Computed values

Calculations on CsFeCl3·2H2O [Pcca] with HSE06 yield a sizes of the largest moments within atomic spheres (Fe) of 3.49 μB.

With HSE06, we obtain for Ag2F3 (silver fluoride) [C2/c, #15] a sizes of the largest moments within atomic spheres (Ag) of 0.59 μB and a sizes of the largest moments within atomic spheres (F) of 0.10 μB.